{"compound": "ScGe2SbSeS4", "space_group": "Cm", "method": "GGA-PBEsol", "remark": "doubtful", "average high-frequency dielectric constant": 19.46, "orientationally averaged refractive index in the long-wavelength limit": 4.411}
{"compound": "MgPb2S2Se", "space_group": "I4/mmm", "method": "GGA-PBEsol", "remark": "doubtful: two programs disagree under PBEsol", "extinction coefficient at 589 nm": 0.833}
{"compound": "MoGeO2", "space_group": "R-3m", "system": "uniaxially strained by -1% along [11-20]", "method": "r²SCAN", "softest optical mode frequency at q = 0 (negative if unstable) [1/cm]": 81.04}
{"compound": "MgB2GeN4", "space_group": "I-42m", "method": "GGA-PBEsol", "computed energy gap [eV]": 3.04}
{"compound": "ordered Sr0.5Ca0.5O2", "space_group": "C2", "method": "PET-OMat-S (machine-learned potential)", "softest optical mode frequency at q = 0 (negative if unstable) [1/cm]": 124.8, "mean κ_lat (T = 300 K) [W/m·K]": 4.863, "orientation-averaged phonon thermal conductivity at 300 K for isotopically pure material [W/m·K]": 4.882}
{"compound": "Ca2MoO5", "space_group": "C2", "system": "at 6 GPa", "method": "HSE", "softest optical mode frequency at q = 0 (negative if unstable) [1/cm]": 164.2}
{"compound": "IrPd3Zn4", "space_group": "P4/mmm", "method": "MACE-MPA-0 (machine-learned potential)", "mean atomic volume [A^3/atom]": 14.3}
{"compound": "Ba2LaBiO6", "space_group": "R-3", "method": "MACE-MPA-0 (machine-learned potential)", "remark": "doubtful: the cell is unstable against strain in DFT", "elastic stiffness c44 [GPa]": 38.41, "Poisson's ratio ν_H in the Hill approximation": 0.331, "longitudinal wave velocity of the polycrystalline aggregate [km s⁻¹]": 4.796, "transverse elastic wave velocity in the polycrystal [km s⁻¹]": 2.409, "Θ_D (elastic) [K]": 309.2}